{"formula": "InAlSi2O6", "sg": "Fmm2", "xc": "r2SCAN", "computed direct gap Eg^dir [eV]": 3.74}
{"formula": "Zn4MnTe5", "sg": "I-4", "xc": "HSE06", "computed direct gap Eg^dir [eV]": 2.54}
{"formula": "FrRaBiThO6", "sg": "F-43m", "xc": "HSE06", "computed direct gap Eg^dir [eV]": 3.15}
{"formula": "RbLiO", "sg": "Pnma", "xc": "HSE06", "computed direct gap Eg^dir [eV]": 3.85, "ρ [g/cm^3]": 3.53, "ΔE vs. competing phases [meV/atom]": -5}
{"formula": "Li2HfO3 (lithium metahafnate)", "sg": "Immm", "xc": "HSE06", "computed direct gap Eg^dir [eV]": 5.74}
{"formula": "Li2V5O12", "sg": "P1", "xc": "r2SCAN+U", "computed direct gap Eg^dir [eV]": 0.92}
{"formula": "FrCs3Cl4", "sg": "Pm-3m", "xc": "HSE06", "computed direct gap Eg^dir [eV]": 5.94}
{"formula": "NaLiSe", "sg": "P4/nmm", "xc": "r2SCAN", "computed direct gap Eg^dir [eV]": 3.19}